DFT results

HSE06 gives tetragonal YRu2AlSi (space group I4mm, tetragonal) a calculated band gap of 0.00 eV.